* NaYS2 in R-3m, (10-14) surface: DFT-r2SCAN ionization energy 5.40 eV